HSE06 on r2SCAN geometries predicts that a Zn atom (bonded to 4 O; 3.11 Å from the defect) at an O vacancy with one H 3.9 Å away (charge -1; as H on metal; the missing O was bonded to 3 Ga; the metals nearest to the vacant site are Ga at 1.3 Å, Ga at 1.5 Å, Zn at 1.8 Å, Zn at 3.2 Å and Zn at 3.3 Å) in Ga-Zn-O in the amorphous phase (Ga:Zn at. ratio 1:1) (remark: such values missed their lab check; a learned potential made the glass; metals trap two of the electrons) has a ⁶⁷Zn NQCC (C_Q) of 20.8 MHz. ωB97X-D3(BJ) predicts that the gas-phase proton-transfer reaction RhClF$_2$ + HF → RhF$_3$ + HCl has a newly formed Rh–F bond distance in product 1 of 1.81 Å, a Rh–F Mayer bond order in the first product (new bond) of 0.85, a partial atomic charge (Hirshfeld) on Rh in product 1 of 0.75 e, a d(H–Cl) of the new bond in the second product of 1.28 Å and a Mayer bond order between the newly bonded H and Cl atoms in the second product of 0.99.